Relaxed structures from a DFT study of Al(CH3)2 adsorbed on Al-terminated θ-CuAl2(001) precovered with 2.2 hfac per nm²

They can include metastable forms and reference structures, such as a clean host or a free molecule. Learned potentials proposed many of the starting structures, and made any amorphous part.

A slab (Al81C22Cu30F24H10O8), relaxed in rev-vdW-DF2 with the first 60 atoms held:
175
Lattice="13.5152 0 0 0 13.5152 0 0 0 27.5" pbc="T T F"
Al 2.275 0.068 6
Al 5.474 0.428 6
Al 13.447 2.275 6
Al 3.131 2.635 6
Al 7.681 2.771 6
Al 10.88 3.131 6
Al 5.338 4.978 6
Al 8.537 5.338 6
Al 13.087 5.474 6
Al 2.771 5.834 6
Al 10.744 7.681 6
Al 0.428 8.041 6
Al 4.978 8.177 6
Al 8.177 8.537 6
Al 2.635 10.384 6
Al 5.834 10.744 6
Al 10.384 10.88 6
Al 0.068 11.24 6
Al 8.041 13.087 6
Al 11.24 13.447 6
Cu 0 0 7.218
Cu 9.461 1.352 7.218
Cu 5.406 2.703 7.218
Cu 1.352 4.055 7.218
Cu 10.812 5.406 7.218
Cu 6.758 6.758 7.218
Cu 2.703 8.109 7.218
Cu 12.164 9.461 7.218
Cu 8.109 10.812 7.218
Cu 4.055 12.164 7.218
Al 3.987 0.924 8.435
Al 7.186 1.284 8.435
Al 11.736 1.419 8.435
Al 1.419 1.779 8.435
Al 9.393 3.627 8.435
Al 12.591 3.987 8.435
Al 3.627 4.122 8.435
Al 6.826 4.482 8.435
Al 1.284 6.33 8.435
Al 4.482 6.69 8.435
Al 9.033 6.826 8.435
Al 12.232 7.186 8.435
Al 6.69 9.033 8.435
Al 9.889 9.393 8.435
Al 0.924 9.529 8.435
Al 4.122 9.889 8.435
Al 12.096 11.736 8.435
Al 1.779 12.096 8.435
Al 6.33 12.232 8.435
Al 9.529 12.591 8.435
Cu 0 0 9.653
Cu 9.461 1.352 9.653
Cu 5.406 2.703 9.653
Cu 1.352 4.055 9.653
Cu 10.812 5.406 9.653
Cu 6.758 6.758 9.653
Cu 2.703 8.109 9.653
Cu 12.164 9.461 9.653
Cu 8.109 10.812 9.653
Cu 4.055 12.164 9.653
Al 5.556 0.417 10.709
Al 10.936 3.125 10.744
Al 2.85 5.816 10.735
Al 3.117 2.557 10.823
Al 5.436 4.967 10.847
Al 8.531 5.328 10.844
Al 10.734 7.697 10.846
Al 0.388 8.019 10.827
Al 5.022 8.221 10.782
Al 8.196 8.551 10.778
Al 2.647 10.408 10.804
Al 5.867 10.75 10.824
Al 0.116 11.248 10.773
Al 11.236 13.45 10.838
Al 2.272 0.034 10.923
Al 13.492 2.273 10.851
Al 7.67 2.767 10.879
Al 13.054 5.457 10.913
Al 10.396 10.905 10.867
Al 8.097 13.104 10.853
Cu 1.325 4.055 12.143
Cu 10.807 5.413 12.126
Cu 2.679 8.155 12.109
Cu 12.184 9.511 12.127
Cu 8.161 10.875 12.092
Cu 4.091 12.155 12.099
Cu 0.051 0.058 12.17
Cu 9.46 1.362 12.164
Cu 5.417 2.775 12.163
Cu 6.808 6.738 12.193
Al 4.145 0.901 13.035
Al 11.773 1.703 12.982
Al 9.298 3.718 13.009
Al 3.605 4.266 12.951
Al 1.223 6.403 12.959
Al 4.435 6.76 13.009
Al 1.016 9.765 12.999
Al 4.307 9.849 13.045
Al 12.105 11.853 13.025
Al 6.378 12.415 13.018
Al 9.098 7.084 13.112
Al 6.866 9.061 13.163
Al 7.188 1.429 13.32
Al 11.932 7.371 13.293
Al 9.936 9.629 13.342
Al 1.252 1.941 13.427
Al 1.902 12.184 13.392
Al 9.177 12.757 13.448
Al 12.639 4.153 13.478
Al 6.331 4.755 13.597
O 2.777 1.146 14.294
O 7.892 3.923 14.305
O 13.377 6.717 14.266
O 10.716 12.082 14.296
O 10.648 7.232 14.658
O 8.026 12.533 14.881
O 0.371 2.155 14.999
C 7.628 2.657 15.023
C 10.477 10.803 15.032
C 2.37 13.431 15.028
C 13.081 5.507 15.093
F 12.864 10.985 15.195
F 10.001 2.729 15.293
F 1.952 5.417 15.3
F 4.738 13.194 15.319
O 5.712 4.926 15.499
H 3.539 7.581 15.599
C 10.826 6.432 15.744
C 1.2 0.11 15.913
C 0.35 1.151 15.89
C 8.821 2.437 15.944
C 6.439 2.659 15.889
H 4.948 8.621 15.937
C 11.725 10.568 15.877
C 8.257 11.637 15.864
C 3.518 13.024 15.936
C 0.768 5.426 16.021
C 11.888 5.639 15.955
C 9.333 10.838 15.957
C 5.592 3.675 16.093
F 8.495 6.226 16.055
F 11.576 0.639 16.192
F 11.914 9.271 16.189
F 3.269 3.105 16.301
C 4.345 7.784 16.32
F 6.037 10.932 16.298
F 3.404 11.727 16.297
F 8.891 1.181 16.407
H 6.252 1.718 16.416
C 9.681 6.526 16.704
H 1.049 12.847 16.663
C 12.676 1.164 16.821
F 0.764 4.347 16.811
H 11.888 5.013 16.85
Al 5.428 6.247 16.812
F 0.872 6.518 16.832
H 9.382 10.136 16.788
C 4.365 3.522 16.94
C 7.138 11.52 16.865
F 8.81 3.261 17.028
F 11.748 11.26 17.038
F 3.616 0.23 17.085
F 12.333 2.417 17.208
F 9.514 7.79 17.182
H 3.862 8.144 17.247
F 6.736 12.732 17.325
F 4.013 4.852 17.408
F 9.796 5.706 17.757
F 12.874 0.429 17.936
F 7.468 10.765 17.936
F 4.536 2.783 18.028
H 7.136 5.173 18.437
C 6.533 6.092 18.401
H 7.218 6.945 18.512
H 5.877 6.095 19.289

A slab (Al81C22Cu30F24H10O8), relaxed in rev-vdW-DF2 with the first 60 atoms held:
175
Lattice="13.5152 0 0 0 13.5152 0 0 0 27.5" pbc="T T F"
Al 2.275 0.068 6
Al 5.474 0.428 6
Al 13.447 2.275 6
Al 3.131 2.635 6
Al 7.681 2.771 6
Al 10.88 3.131 6
Al 5.338 4.978 6
Al 8.537 5.338 6
Al 13.087 5.474 6
Al 2.771 5.834 6
Al 10.744 7.681 6
Al 0.428 8.041 6
Al 4.978 8.177 6
Al 8.177 8.537 6
Al 2.635 10.384 6
Al 5.834 10.744 6
Al 10.384 10.88 6
Al 0.068 11.24 6
Al 8.041 13.087 6
Al 11.24 13.447 6
Cu 0 0 7.218
Cu 9.461 1.352 7.218
Cu 5.406 2.703 7.218
Cu 1.352 4.055 7.218
Cu 10.812 5.406 7.218
Cu 6.758 6.758 7.218
Cu 2.703 8.109 7.218
Cu 12.164 9.461 7.218
Cu 8.109 10.812 7.218
Cu 4.055 12.164 7.218
Al 3.987 0.924 8.435
Al 7.186 1.284 8.435
Al 11.736 1.419 8.435
Al 1.419 1.779 8.435
Al 9.393 3.627 8.435
Al 12.591 3.987 8.435
Al 3.627 4.122 8.435
Al 6.826 4.482 8.435
Al 1.284 6.33 8.435
Al 4.482 6.69 8.435
Al 9.033 6.826 8.435
Al 12.232 7.186 8.435
Al 6.69 9.033 8.435
Al 9.889 9.393 8.435
Al 0.924 9.529 8.435
Al 4.122 9.889 8.435
Al 12.096 11.736 8.435
Al 1.779 12.096 8.435
Al 6.33 12.232 8.435
Al 9.529 12.591 8.435
Cu 0 0 9.653
Cu 9.461 1.352 9.653
Cu 5.406 2.703 9.653
Cu 1.352 4.055 9.653
Cu 10.812 5.406 9.653
Cu 6.758 6.758 9.653
Cu 2.703 8.109 9.653
Cu 12.164 9.461 9.653
Cu 8.109 10.812 9.653
Cu 4.055 12.164 9.653
Al 5.546 0.413 10.727
Al 8.469 5.224 10.725
Al 2.807 5.829 10.743
Al 5.01 8.252 10.75
Al 3.127 2.549 10.839
Al 10.933 3.097 10.767
Al 5.382 4.959 10.843
Al 10.644 7.739 10.784
Al 10.398 10.878 10.827
Al 11.233 13.429 10.771
Al 2.295 0.016 10.911
Al 13.487 2.245 10.872
Al 7.628 2.673 10.919
Al 13.098 5.537 10.899
Al 2.646 10.429 10.857
Al 5.9 10.782 10.871
Al 0.085 11.246 10.892
Al 8.094 13.09 10.905
Al 0.423 8.087 10.975
Al 8.055 8.607 10.983
Cu 8.204 10.852 12.028
Cu 0.076 0.001 12.148
Cu 1.315 4.025 12.144
Cu 10.738 5.421 12.11
Cu 2.679 8.196 12.098
Cu 4.172 12.162 12.103
Cu 9.446 1.356 12.161
Cu 5.416 2.764 12.209
Cu 6.716 6.761 12.152
Cu 12.172 9.5 12.158
Al 8.986 6.901 12.937
Al 9.251 3.71 12.988
Al 3.586 4.258 12.978
Al 4.401 6.796 13.02
Al 4.327 9.809 13.038
Al 4.286 0.844 13.145
Al 11.736 1.409 13.068
Al 12.479 3.914 13.061
Al 12.136 7.215 13.088
Al 11.907 11.925 13.065
Al 1.594 6.277 13.238
Al 6.436 12.358 13.23
Al 0.99 9.655 13.29
Al 1.936 12.149 13.309
Al 1.333 1.86 13.397
Al 10.1 9.796 13.441
Al 7.283 1.378 13.456
Al 9.312 12.623 13.544
Al 6.295 4.824 13.588
Al 6.856 9.566 13.76
O 7.841 4 14.241
O 9.401 8.139 14.216
O 2.844 1.052 14.309
O 6.932 11.258 14.685
O 0.834 6.64 14.778
O 0.411 2.047 14.926
F 12.651 4.442 15.029
C 12.96 6.861 14.982
C 8.415 8.96 14.994
C 2.407 13.322 15.01
C 7.65 2.777 15.065
O 0.801 9.581 15.057
C 8.292 11.566 15.136
F 10.014 3.011 15.225
C 9.137 10.294 15.194
F 4.775 13.243 15.406
O 5.685 4.972 15.451
H 4.68 8.41 15.632
C 12.402 5.675 15.741
C 0.391 1.058 15.833
F 3.142 3.569 15.767
C 12.635 8.044 15.826
C 13.298 9.218 15.834
C 1.243 0.02 15.891
C 6.413 2.731 15.875
F 11.071 5.718 15.909
F 7.447 6.905 15.888
F 3.595 11.454 15.923
C 3.554 12.808 15.889
F 11.57 0.809 16.035
C 8.857 2.836 15.987
C 5.509 3.71 16.001
H 9.828 10.307 16.052
F 12.426 11.408 16.1
H 3.432 7.27 16.182
C 8.166 8.219 16.247
H 6.215 1.781 16.374
C 4.416 7.7 16.435
F 7.345 13.317 16.441
H 11.794 7.947 16.512
C 8.151 12.214 16.493
C 12.71 1.133 16.746
F 9.035 1.761 16.747
C 4.173 3.549 16.671
H 1.088 12.78 16.659
F 8.817 3.92 16.807
Al 5.763 6.331 16.776
C 12.877 10.309 16.792
F 12.973 5.45 16.927
F 9.213 7.771 16.936
F 9.36 12.597 16.969
F 7.311 8.806 17.078
F 12.51 2.382 17.227
F 3.522 13.22 17.174
H 4.272 8.311 17.342
F 4.073 2.426 17.385
F 7.596 11.408 17.44
F 3.926 4.612 17.503
F 11.88 9.945 17.628
F 0.4 10.736 17.554
F 12.772 0.289 17.791
H 6.904 4.727 18.457
C 6.498 5.749 18.483
H 7.319 6.409 18.805
H 5.731 5.778 19.272

A slab (Al81C22Cu30F24H10O8), relaxed in rev-vdW-DF2 with the first 60 atoms held:
175
Lattice="13.5152 0 0 0 13.5152 0 0 0 27.5" pbc="T T F"
Al 2.275 0.068 6
Al 5.474 0.428 6
Al 13.447 2.275 6
Al 3.131 2.635 6
Al 7.681 2.771 6
Al 10.88 3.131 6
Al 5.338 4.978 6
Al 8.537 5.338 6
Al 13.087 5.474 6
Al 2.771 5.834 6
Al 10.744 7.681 6
Al 0.428 8.041 6
Al 4.978 8.177 6
Al 8.177 8.537 6
Al 2.635 10.384 6
Al 5.834 10.744 6
Al 10.384 10.88 6
Al 0.068 11.24 6
Al 8.041 13.087 6
Al 11.24 13.447 6
Cu 0 0 7.218
Cu 9.461 1.352 7.218
Cu 5.406 2.703 7.218
Cu 1.352 4.055 7.218
Cu 10.812 5.406 7.218
Cu 6.758 6.758 7.218
Cu 2.703 8.109 7.218
Cu 12.164 9.461 7.218
Cu 8.109 10.812 7.218
Cu 4.055 12.164 7.218
Al 3.987 0.924 8.435
Al 7.186 1.284 8.435
Al 11.736 1.419 8.435
Al 1.419 1.779 8.435
Al 9.393 3.627 8.435
Al 12.591 3.987 8.435
Al 3.627 4.122 8.435
Al 6.826 4.482 8.435
Al 1.284 6.33 8.435
Al 4.482 6.69 8.435
Al 9.033 6.826 8.435
Al 12.232 7.186 8.435
Al 6.69 9.033 8.435
Al 9.889 9.393 8.435
Al 0.924 9.529 8.435
Al 4.122 9.889 8.435
Al 12.096 11.736 8.435
Al 1.779 12.096 8.435
Al 6.33 12.232 8.435
Al 9.529 12.591 8.435
Cu 0 0 9.653
Cu 9.461 1.352 9.653
Cu 5.406 2.703 9.653
Cu 1.352 4.055 9.653
Cu 10.812 5.406 9.653
Cu 6.758 6.758 9.653
Cu 2.703 8.109 9.653
Cu 12.164 9.461 9.653
Cu 8.109 10.812 9.653
Cu 4.055 12.164 9.653
Al 10.919 3.149 10.742
Al 5.333 5.005 10.722
Al 8.267 8.519 10.695
Al 13.481 2.304 10.82
Al 3.132 2.593 10.763
Al 7.695 2.791 10.844
Al 8.543 5.319 10.837
Al 2.822 5.854 10.754
Al 0.428 8.02 10.844
Al 0.155 11.219 10.753
Al 8.013 13.103 10.817
Al 11.207 13.421 10.841
Al 2.275 0.03 10.92
Al 5.481 0.441 10.853
Al 13.082 5.483 10.916
Al 10.817 7.671 10.861
Al 4.993 8.178 10.909
Al 2.727 10.374 10.892
Al 5.833 10.715 10.859
Al 10.376 10.862 10.895
Cu 9.467 1.4 12.125
Cu 5.418 2.732 12.052
Cu 1.392 4.144 12.075
Cu 6.799 6.772 12.084
Cu 8.125 10.818 12.069
Cu 13.496 0.017 12.195
Cu 10.864 5.427 12.169
Cu 2.774 8.146 12.162
Cu 12.157 9.455 12.174
Cu 4.102 12.17 12.26
Al 11.77 1.75 12.942
Al 1.764 1.929 13.007
Al 3.716 4.298 12.97
Al 1.355 6.407 13.037
Al 9.097 7.071 12.962
Al 0.968 9.739 12.993
Al 12.009 11.778 13.029
Al 9.44 3.706 13.109
Al 6.55 4.608 13.137
Al 6.855 9.024 13.063
Al 6.426 12.373 13.092
Al 7.223 1.509 13.265
Al 9.172 12.782 13.283
Al 4.291 0.941 13.365
Al 12.779 4.099 13.43
Al 4.594 6.76 13.368
Al 9.89 9.559 13.405
Al 1.833 12.204 13.375
Al 11.981 7.34 13.466
Al 3.93 10.001 13.489
O 7.912 3.975 14.234
O 0.01 6.622 14.328
O 5.468 9.218 14.318
O 10.565 12.101 14.288
Al 0.314 0.487 14.645
O 7.772 12.555 14.586
O 4.989 1.07 15.036
C 7.536 2.685 14.957
O 10.95 7.341 14.963
C 5.091 7.952 15.018
O 3.012 10.082 15.046
C 13.214 5.362 15.068
C 10.231 10.862 15.062
F 9.924 2.867 15.269
F 2.09 5.16 15.307
F 7.469 7.817 15.266
F 12.603 10.872 15.329
H 2.808 12.352 15.411
C 1.791 12.774 15.493
C 7.927 11.728 15.674
C 5.247 2.105 15.825
C 6.337 2.909 15.808
C 8.732 2.421 15.876
C 11.086 6.408 15.921
C 6.269 7.535 15.885
C 3.946 8.086 15.945
C 9.007 10.963 15.889
H 11.601 0.618 15.974
C 0.885 5.076 15.976
C 12.052 5.478 15.975
C 3.062 9.094 15.951
C 11.405 10.712 16.018
F 5.58 11.652 15.99
H 1.983 0.167 16.097
F 8.914 1.109 16.122
F 6.221 6.202 16.131
H 1.224 12.061 16.106
C 12.643 0.913 16.161
F 2.942 2.352 16.296
H 12.66 1.992 16.367
F 8.854 5.783 16.373
F 0.746 8.959 16.443
F 0.789 3.834 16.496
H 6.391 3.695 16.564
F 11.443 9.53 16.633
C 6.776 11.825 16.64
H 3.868 7.314 16.712
H 12.017 4.747 16.784
H 9.001 10.331 16.781
C 4.174 2.314 16.884
C 9.959 6.375 16.924
F 1.002 5.937 17.011
C 1.978 9.166 17
F 11.428 11.67 16.982
H 12.99 0.379 17.06
F 8.702 3.045 17.066
F 6.344 8.152 17.084
F 6.716 13.051 17.217
F 9.578 7.614 17.315
F 4.318 3.458 17.583
F 1.933 10.393 17.585
F 6.845 10.909 17.621
F 4.153 1.286 17.763
F 10.267 5.669 18.033
F 2.136 8.259 17.981

A slab (Al80C20Cu30F24H4O8), relaxed in rev-vdW-DF2 with the first 60 atoms held:
166
Lattice="13.5152 0 0 0 13.5152 0 0 0 27.5" pbc="T T F"
Al 2.275 0.068 6
Al 5.474 0.428 6
Al 13.447 2.275 6
Al 3.131 2.635 6
Al 7.681 2.771 6
Al 10.88 3.131 6
Al 5.338 4.978 6
Al 8.537 5.338 6
Al 13.087 5.474 6
Al 2.771 5.834 6
Al 10.744 7.681 6
Al 0.428 8.041 6
Al 4.978 8.177 6
Al 8.177 8.537 6
Al 2.635 10.384 6
Al 5.834 10.744 6
Al 10.384 10.88 6
Al 0.068 11.24 6
Al 8.041 13.087 6
Al 11.24 13.447 6
Cu 0 0 7.218
Cu 9.461 1.352 7.218
Cu 5.406 2.703 7.218
Cu 1.352 4.055 7.218
Cu 10.812 5.406 7.218
Cu 6.758 6.758 7.218
Cu 2.703 8.109 7.218
Cu 12.164 9.461 7.218
Cu 8.109 10.812 7.218
Cu 4.055 12.164 7.218
Al 3.987 0.924 8.435
Al 7.186 1.284 8.435
Al 11.736 1.419 8.435
Al 1.419 1.779 8.435
Al 9.393 3.627 8.435
Al 12.591 3.987 8.435
Al 3.627 4.122 8.435
Al 6.826 4.482 8.435
Al 1.284 6.33 8.435
Al 4.482 6.69 8.435
Al 9.033 6.826 8.435
Al 12.232 7.186 8.435
Al 6.69 9.033 8.435
Al 9.889 9.393 8.435
Al 0.924 9.529 8.435
Al 4.122 9.889 8.435
Al 12.096 11.736 8.435
Al 1.779 12.096 8.435
Al 6.33 12.232 8.435
Al 9.529 12.591 8.435
Cu 0 0 9.653
Cu 9.461 1.352 9.653
Cu 5.406 2.703 9.653
Cu 1.352 4.055 9.653
Cu 10.812 5.406 9.653
Cu 6.758 6.758 9.653
Cu 2.703 8.109 9.653
Cu 12.164 9.461 9.653
Cu 8.109 10.812 9.653
Cu 4.055 12.164 9.653
Al 5.324 5.011 10.721
Al 2.807 5.843 10.745
Al 8.267 8.521 10.7
Al 2.292 0.086 10.784
Al 13.457 2.299 10.816
Al 3.132 2.613 10.82
Al 10.914 3.146 10.784
Al 8.54 5.329 10.845
Al 0.423 7.989 10.846
Al 5.83 10.698 10.826
Al 0.136 11.232 10.764
Al 8.006 13.107 10.805
Al 11.197 13.434 10.847
Al 5.466 0.464 10.907
Al 7.682 2.8 10.853
Al 13.085 5.448 10.939
Al 10.825 7.674 10.871
Al 4.979 8.169 10.914
Al 2.716 10.383 10.889
Al 10.383 10.875 10.903
Cu 13.467 0.039 12.119
Cu 9.456 1.427 12.133
Cu 5.394 2.747 12.064
Cu 1.385 4.064 12.11
Cu 6.787 6.789 12.097
Cu 8.135 10.806 12.071
Cu 10.862 5.443 12.187
Cu 2.755 8.149 12.161
Cu 12.168 9.473 12.178
Cu 4.119 12.182 12.203
Al 1.591 1.733 13.041
Al 11.813 1.669 13.018
Al 3.705 4.319 12.975
Al 9.098 7.097 12.967
Al 0.968 9.717 13.013
Al 9.447 3.72 13.136
Al 6.547 4.621 13.139
Al 1.414 6.346 13.06
Al 6.833 9.041 13.078
Al 12.052 11.809 13.059
Al 1.769 12.245 13.112
Al 6.423 12.323 13.063
Al 9.171 12.806 13.245
Al 7.176 1.535 13.309
Al 4.112 0.937 13.358
Al 12.739 4.079 13.443
Al 4.573 6.787 13.389
Al 9.92 9.577 13.44
Al 12.044 7.35 13.463
Al 3.913 10.076 13.461
O 7.912 4.01 14.246
O 10.566 12.157 14.248
O 0.058 6.578 14.322
O 5.415 9.272 14.301
O 7.767 12.608 14.55
O 5.146 1.078 14.877
C 7.537 2.729 14.976
O 11.085 7.462 14.995
C 5.022 8.026 15.026
O 2.932 10.183 14.974
C 13.216 5.337 15.069
C 10.253 10.944 15.06
F 9.925 2.885 15.269
F 2.087 5.089 15.322
F 7.394 7.938 15.297
F 12.626 11.01 15.271
C 5.265 2.085 15.742
C 7.937 11.8 15.655
C 6.321 2.929 15.81
C 8.727 2.476 15.899
C 11.148 6.495 15.925
C 6.195 7.63 15.912
C 3.852 8.189 15.919
C 2.963 9.197 15.885
C 9.028 11.053 15.883
C 0.874 4.994 15.979
C 12.053 5.503 15.967
C 11.442 10.878 16.008
F 5.593 11.696 15.972
F 2.923 2.035 16.123
F 8.893 1.175 16.192
F 6.18 6.296 16.157
F 0.647 8.854 16.205
F 8.886 5.933 16.315
F 0.757 3.73 16.439
H 6.329 3.698 16.585
C 6.784 11.889 16.621
C 4.124 2.192 16.746
H 3.742 7.425 16.692
F 11.515 9.745 16.703
H 11.961 4.753 16.754
C 1.799 9.249 16.844
H 9.027 10.437 16.787
C 9.993 6.496 16.898
F 11.472 11.909 16.887
F 8.709 3.151 17.061
F 0.998 5.808 17.051
F 6.246 8.248 17.109
F 6.71 13.117 17.191
F 9.636 7.747 17.272
F 1.577 10.504 17.294
F 4.1 3.385 17.381
F 6.868 10.98 17.607
F 4.212 1.223 17.683
F 1.956 8.441 17.91
F 10.247 5.785 18.016
